Simulation summary

When B2Cu2S3 in C2/m, No. 12 is calculated with HSE06 hybrid DFT, the calculated least direct gap is 3.27 eV.